Calculated properties

Crystal, Space group, Case, Theory, Remark, Result
MgCa4Te5, Immm, -, DFT (PBEsol), -, one-third of the trace of the high-frequency dielectric tensor 7.243; zero-frequency electronic refractive index (directional average) 2.691
Ag2YLaSr2Se6, Cm, fixed Sr2YLuAg2Se6 cell, DFT (PBEsol), doubtful, one-third of the trace of the high-frequency dielectric tensor 8.485; zero-frequency electronic refractive index (directional average) 2.913
ordered Mg0.5Cd0.5SiSb0.5P1.5, P1, -, DFT (PBEsol), doubtful, one-third of the trace of the high-frequency dielectric tensor 11.56; zero-frequency electronic refractive index (directional average) 3.400
K2CsH2F, Immm, -, r2SCAN meta-GGA, -, one-third of the trace of the high-frequency dielectric tensor 2.426; zero-frequency electronic refractive index (directional average) 1.558
AgRbCsSb, Ama2, "(001) biaxial strain, ε = -1.5%", DFT (PBEsol), doubtful, one-third of the trace of the high-frequency dielectric tensor 7.250; zero-frequency electronic refractive index (directional average) 2.692
CsSrBiBr6, P312, +1.6% biaxial strain in the (11-20) plane, r2SCAN+D4, -, one-third of the trace of the high-frequency dielectric tensor 2.860; zero-frequency electronic refractive index (directional average) 1.691
In2Zn3Se6, R3, -, N12, doubtful, one-third of the trace of the high-frequency dielectric tensor 7.569; zero-frequency electronic refractive index (directional average) 2.751
AuBO2, Fmmm, -, DFT (PBEsol), doubtful, one-third of the trace of the high-frequency dielectric tensor 4.911; zero-frequency electronic refractive index (directional average) 2.216
ordered LaBr2I0.5Cl0.5, Amm2, -, DFT (PBEsol), -, one-third of the trace of the high-frequency dielectric tensor 4.418; zero-frequency electronic refractive index (directional average) 2.102
KRhSe2, P-3m1, -, DFT (PBEsol), doubtful, one-third of the trace of the high-frequency dielectric tensor 12.02; average κ_L at room temperature 6.966 W m⁻¹ K⁻¹; lattice thermal conductivity perpendicular to the c axis at room temperature 9.297 W m⁻¹ K⁻¹; c-axis phonon thermal conductivity κ_ph at room temperature 2.303 W m⁻¹ K⁻¹; lattice thermal conductivity (κ_xx + κ_yy + κ_zz)/3 at room temperature with one isotope per element 7.136 W m⁻¹ K⁻¹; zero-frequency electronic refractive index (directional average) 3.467
Na3AlP2, Ibam, -, r2SCAN+D3(BJ)-ATM, -, one-third of the trace of the high-frequency dielectric tensor 5.686; zero-frequency electronic refractive index (directional average) 2.385
ZnMoO4, P21/c, -0.5% biaxial strain in the (001) plane, DFT (PBEsol), doubtful: the cell may not be fully relaxed, one-third of the trace of the high-frequency dielectric tensor 2.424
CuNaC2, P4/mmm, -, r2SCAN+D4, doubtful, one-third of the trace of the high-frequency dielectric tensor 4.616; zero-frequency electronic refractive index (directional average) 2.148
Na3KRb2F6, C2, -, DFT (PBEsol), -, one-third of the trace of the high-frequency dielectric tensor 2.009; zero-frequency electronic refractive index (directional average) 1.417
Mg2Zn3Se5, R3m, -, r2SCAN+D3(BJ), -, one-third of the trace of the high-frequency dielectric tensor 5.435; zero-frequency electronic refractive index (directional average) 2.331; birefringence n_∥ − n_⊥ relative to the optic axis -0.041
Ti3Pt3Ge2Sn, I-4m2, -, DFT (PBEsol), doubtful, one-third of the trace of the high-frequency dielectric tensor 19.66; zero-frequency electronic refractive index (directional average) 4.433